When rhombohedral InGaNAs in R3m, #160 is calculated with PBE, the formation energy per atom is -0.07 eV atom⁻¹.